Relaxed structures from a DFT study of the aqueous cleavage of the Si-N bond of SiF3-N(SiH3)2 (a cluster model of silicon nitride) by HF; no further explicit waters

They can include metastable forms and fragments. Learned potentials proposed many of the starting structures.

The reactants' complex (4 F, 7 H, 1 N and 3 Si atoms, singlet), relaxed in B3LYP-D4 in a continuum of water:
15
pbc="F F F"
F 1.644 -0.355 1.632
Si 0.045 -0.433 1.504
F -0.526 0.545 2.617
F -0.299 -1.915 1.96
N -0.524 -0.018 -0.012
Si -1.606 1.365 -0.277
Si -0.061 -0.96 -1.444
F 3.764 0.219 0.009
H -1.907 1.351 -1.726
H -2.844 1.201 0.516
H -0.928 2.624 0.102
H 0.601 -0.071 -2.424
H 0.874 -2.007 -0.971
H -1.265 -1.569 -2.05
H 3.031 0.024 0.564

The products' complex (4 F, 7 H, 1 N and 3 Si atoms, singlet), relaxed in B3LYP-D4 in a continuum of water:
15
pbc="F F F"
F -1.442 -0.182 1.626
Si -0.88 1.282 1.744
F -1.292 2.18 0.521
F -1.545 1.922 3.026
N 0.407 0.046 -0.779
Si 1.799 -0.802 -0.161
Si -0.945 -0.717 -1.565
F 0.674 1.299 1.983
H 2.391 -1.73 -1.163
H 2.821 0.197 0.225
H 1.4 -1.613 1.014
H -1.081 -2.066 -0.965
H -0.745 -0.865 -3.031
H -2.186 0.064 -1.35
H 0.624 0.985 -1.125

An intermediate (4 F, 7 H, 1 N and 3 Si atoms, singlet), relaxed in B3LYP-D4 in a continuum of water:
15
pbc="F F F"
F 1.873 -1.38 -0.563
Si 0.66 -0.754 -1.436
F 0.926 0.609 -2.265
F -0.838 -1.355 -1.289
N 0.235 0.385 0.125
Si -1.39 1.213 0
Si 0.452 -0.452 1.737
F 0.994 -1.71 -2.736
H -1.278 2.471 0.764
H -1.676 1.462 -1.425
H -2.366 0.293 0.615
H -0.362 0.31 2.708
H -0.062 -1.824 1.582
H 1.883 -0.398 2.084
H 0.948 1.131 0.099
